Calculated properties

dissociation step *SiH2CH3 → *CH3 + *SiH2 on the (0001) facet of Ru by rev-vdW-DF2 (remark: this method missed its lab check; a bond is so stretched that an adsorbate may be little more than its pieces; the barrier may be far too high, as the path may not begin at the reactant's lowest pose) => activation barrier from the adsorbed reactant 1.07 eV
surface reaction CH3CCH_ads → CH3CC_ads + H_ads on single-crystal Mo(110) by rev-vdW-DF2 (remark: this method missed its lab check) => activation barrier from the adsorbed reactant 1.07 eV, energy of the transition state relative to the gas-phase reactant -2.96 eV